Simulation summary

## spinel LiCrGeO$_4$ [Imma, #74]
r²SCAN results
cell volume per atom: 9 Å^3/atom